RPA@r2SCAN run on HfPo (Fm-3m) finished: relative energy E_rel vs. the NiAs-type polymorph = 429.0 meV atom⁻¹
PBEsol run on sphalerite-type CdSe (remark: doubtful: it includes the strain energy of another functional's geometry) finished: relative energy E_rel vs. the NiAs-type polymorph = -123.4 meV atom⁻¹